Calculated properties

Q: What does PET-OMat-S (machine-learned potential) give for a sheet of Sn2Ge3S7Se3?
A: The enthalpy of mixing from the two-dimensional end members Sn5S7Se3 and Ge5S7Se3 of the same structure type is 16.94 meV/atom.